DFT results

the reaction CH3N* → CH3* + N* on Si-terminated ZrSi2(021) (axes c < a < b) / optB88-vdW//rev-vdW-DF2 (remark: not checked against measurements) / reaction energy (each species adsorbed separately): -0.60 eV